Computed values

compound & space group & system & functional & remark & result \\
\hline
Ag$_{2}$In$_{5}$ & I4/mmm & - & r²SCAN & - & permittivity at 633 nm (ε1) -38; permittivity at 633 nm (ε2) 15 \\
Cd2BeBr6 & C2/c & - & r2SCAN+rVV10 & - & volume 29.5 Å³ per atom \\
CaMgCoF$_{6}$ & P$\bar{3}$1c & - & r2SCAN+U & - & shear modulus 35.4 GPa; Young's modulus 93.0 GPa; Poisson ratio 0.31; density 3.43 g/cm³; hydrostatic bulk modulus 80.4 GPa; universal anisotropy index 0.85 \\
Ra2LuBiO6 & Fm-3m & - & r²SCAN & - & electron density of states mass 0.30 m_e; effective density of conduction states at 300 K 4.2e+18 per cm³; distance to the next conduction band 3.66 eV; hole mass 1.3 m_e; hole density of states mass 13 m_e; effective density of valence states at 300 K 1.1e+21 per cm³ \\
C$_{12}$H$_{12}$Br$_{2}$N$_{4}$O$_{3}$ & P2$_{1}$ & - & r2SCAN+rVV10 & - & electrons per atom (filled shells, C 2p) 2.5; band centre from the valence band top (filled shells, C 2p) -5.52 eV; electrons per atom (filled shells, H 1s) 0.6; band centre from the valence band top (filled shells, H 1s) -5.95 eV; electrons per atom (filled shells, O 2p) 4.7; band centre from the valence band top (filled shells, O 2p) -3.41 eV \\
KAlSnS$_{4}$ & I$\bar{4}$ & - & r2SCAN+rVV10 & - & nearest neighbours (Al–S) 2.27 Å; nearest neighbours (Sn–S) 2.40 Å; nearest neighbours (K–S) 3.08 Å \\
calcium platinum hydride (CaPtH6) & R-3m & - & r²SCAN & - & electron density of states mass 1.5 m_e; effective density of conduction states at 300 K 4.6e+19 per cm³; distance to the next conduction band 2.75 eV; hole mass 0.48 m_e; hole density of states mass 0.87 m_e; effective density of valence states at 300 K 2e+19 per cm³ \\
La$_{2}$Mg$_{3}$Pd$_{2}$ & C2/m & - & r²SCAN & - & energy of formation -0.56 eV per atom \\
LiSm$_{2}$FeO$_{6}$ & R$\bar{3}$ & - & r2SCAN+U shifted to the HSE06 gap & - & refractive index at long wavelengths 2.50; electronic permittivity 6.23; refractive index at 589 nm 2.74; birefringence at long wavelengths 0.027; birefringence at 589 nm 0.018; onset of direct absorption at 1 per μm 2.80 eV \\
NiAu$_{2}$F$_{8}$ & C2 & - & r2SCAN+U+rVV10 & - & gap slope with pressure -45.0 meV/GPa; computed gap slope with log volume 1.57 eV; computed least direct gap slope with log volume 1.52 eV; log moment slope with log volume -0.01; hydrostatic bulk modulus 35.0 GPa \\
LiNiO2 & C2/m & - & r2SCAN+U & - & electron density of states mass 6.2 m_e; effective density of conduction states at 300 K 3.9e+20 per cm³; distance to the next conduction band of its spin 1.48 eV; hole mass 1.4 m_e; hole density of states mass 2.3 m_e; effective density of valence states at 300 K 8.8e+19 per cm³ \\
copper manganese aluminum selenide (Cu2MnAlSe4) & I-4 & - & r²SCAN & - & magnetisation 0.26 T; spin polarisation at Fermi level 100 % \\
SnV3O9 & Cc & - & r2SCAN+U & - & electrons per atom (filled shells, O 2p) 4.8; band centre from the valence band top (filled shells, O 2p) -4.37 eV \\
RhPd$_{5}$Al$_{6}$ & Cmmm & - & r²SCAN & - & nearest neighbours (Rh–Al) 2.60 Å; nearest neighbours (Pd–Al) 2.62 Å \\
Ba$_{2}$CaYCo$_{8}$O$_{14}$ & P1 & - & r2SCAN+U & - & gap slope with pressure -16.1 meV/GPa; computed gap slope with log volume 1.83 eV; computed least direct gap slope with log volume 1.80 eV; log moment slope with log volume 0.17; hydrostatic bulk modulus 113 GPa \\
Ca$_{3}$AgZn$_{2}$ & P4/mmm & - & r²SCAN & - & unscreened plasma energy of free electrons 5.84 eV; lowest plasmon 7.13 eV; plasmonic quality −ε1/ε2 at 633 nm 1.0; sunlight absorbed by an opaque piece 28 %; daylight through a 10 nm film 51 %; width of hyperbolic range 0.00 eV \\
La$_{2}$Pd$_{2}$GeAs & P$\bar{6}$m2 & - & r²SCAN & metallic, and in good metals electrons carry most of the heat & electronic thermal conductivity by Wiedemann Franz at 300 K 11 W/(m K); bulk over shear modulus 2.85; longitudinal sound speed 4.24 km/s; transverse sound speed 2.07 km/s; mean sound speed 2.33 km/s; Debye temperature 244 K; minimum lattice thermal conductivity 0.58 W/(m K) \\
rubidium hydrogen sulphate & Pc & - & r²SCAN & - & mean electron mass 0.53 electron masses \\
C$_{14}$H$_{14}$Cl$_{2}$N$_{4}$Pb & P2/c & - & r2SCAN+rVV10 & - & mean Bader charge (Pb) 1.32 e; mean Bader charge (C) 0.24 e; mean Bader charge (N) -1.08 e; mean Bader charge (H) 0.08 e; mean Bader charge (Cl) -0.70 e \\
half-Heusler MnPtSn & F-43m & - & r²SCAN & - & plasma frequency 6.38 eV; rms Fermi velocity 7.39 ×10⁵ m/s; resistivity times mean free path 9.89 ×10⁻¹⁶ Ω m²; spin polarisation of current 43 % \\
Sr$_{2}$NiCu$_{3}$Ge$_{4}$ & P$\bar{4}$m2 & - & r²SCAN & - & energy of formation -0.38 eV per atom \\
PrAuGe & P63mc & - & r²SCAN & - & elastic constant (C11) 179 GPa; elastic constant (C12) 74.8 GPa; elastic constant (C13) 64.8 GPa; elastic constant (C33) 95.4 GPa; elastic constant (C44) 47.1 GPa \\
MgRh$_{3}$ & Imm2 & - & r²SCAN & - & interband ε2 (0.5 eV) 96; interband ε2 (0.75 eV) 86; interband ε2 (1 eV) 64; interband ε2 (1.25 eV) 48; interband ε2 (1.5 eV) 41; interband ε2 (2 eV) 32 \\
YCoZn$_{4}$ & Pmma & - & r²SCAN & - & net moment 0.00 μB per atom \\
Ag$_{3}$CuF$_{6}$ & R$\bar{3}$ & - & r²SCAN & - & mean electron mass 19.00 electron masses \\
TiCuSiAs & P4/nmm & - & r²SCAN & - & bulk modulus 131 GPa \\
C9H10Br2N2O3 & P-1 & - & r2SCAN+rVV10 & - & electron density of states mass 9.4 m_e; effective density of conduction states at 300 K 7.2e+20 per cm³; distance to the next conduction band 0.03 eV; hole mass 12 m_e; hole density of states mass 9.2 m_e; effective density of valence states at 300 K 7e+20 per cm³ \\
Rb$_{4}$VS$_{4}$ & P4$_{2}$/nmc & - & r2SCAN+rVV10 & - & electrons per atom (filled shells, Rb 4p) 6.0; band centre from the valence band top (filled shells, Rb 4p) -11.76 eV; electrons per atom (filled shells, V 3d) 3.7; band centre from the valence band top (filled shells, V 3d) -2.94 eV; electrons per atom (filled shells, S 3p) 5.0; band centre from the valence band top (filled shells, S 3p) -2.74 eV \\
CrFeRu$_{2}$ & P4/mmm & 99Ru Mössbauer spectrum & r²SCAN & - & isomer shift against Ru metal (Ru) 0.06 mm/s; quadrupole coupling (Ru) -0.14 mm/s; field gradient Vzz (Ru) -1.78 ×10²¹ V/m²; field gradient's asymmetry (Ru) 0.48 \\
ZrAu$_{3}$ & Pmmn & - & r²SCAN & - & elastic constant (C44) 60.6 GPa; elastic constant (C55) 35.9 GPa; elastic constant (C66) 38.6 GPa \\
PdCuSb$_{4}$ & P2$_{1}$/c & - & r²SCAN & - & plasma frequency 4.31 eV; rms Fermi velocity 5.73 ×10⁵ m/s; resistivity times mean free path 16.2 ×10⁻¹⁶ Ω m²; lowest plasma frequency 4.15 eV; highest plasma frequency 4.40 eV; resistivity times mean free path along best axis 15.4 ×10⁻¹⁶ Ω m² \\
Y2TaC2 & C2/c & - & r²SCAN & - & elastic constant (C44) 72.8 GPa; elastic constant (C55) 116 GPa; elastic constant (C66) 78.1 GPa; elastic constant (C15) -21.3 GPa; elastic constant (C25) 12.8 GPa; elastic constant (C35) -18.8 GPa \\